Hg1 Se2 Zn1 (space group P-4m2, tetragonal), at 1.5 GPa
functional: LDA
remark: doubtful: the gap is so narrow that the bands may be crossed or inverted
calculated minimum direct band gap: 0.032 eV

B1 strontia
functional: PBEsol
calculated minimum direct band gap: 3.274 eV
measured: smallest direct gap = 5.79 eV (NaCl structure, 2 K, at X)

Pb1 S4 Sn2 Zn1 (space group Cm, monoclinic), -3% biaxial strain in the (100) plane
functional: HSEsol
calculated minimum direct band gap: 1.510 eV
E_strain: 8.141 meV per atom
direction-averaged in-plane stress σip (positive for tension): -1.834 GPa

BaSb2B2O7 (space group R32)
functional: DD-PBE0
calculated minimum direct band gap: 4.875 eV